Simulation summary

tetragonal VSiAs (P4/nmm, No. 129); r²SCAN; superconducting transition temperature for μ* = 0.10 0.00 K; superconducting transition temperature for μ* = 0.16 0.00 K
CdBeTe2 (I-42d), at 300 K; r²SCAN+rVV10; 50% quantile of the κL-weighted phonon frequency distribution for a 100 nm grain size 45 cm-1; 90% quantile of the κL-weighted phonon frequency distribution for a 100 nm grain size 127 cm-1